Calculated properties

Formula	Space group	System	Functional	Average distance from each atom to its closest neighbor [angstrom]	Slab thickness d between the centres of the outermost atoms [angstrom]	Shortest interatomic distance [angstrom]
orthorhombic Co2MoSi2Ti(010)	No. 26	6.9 Å slab	GGA-PBEsol	2.344	5.508	2.244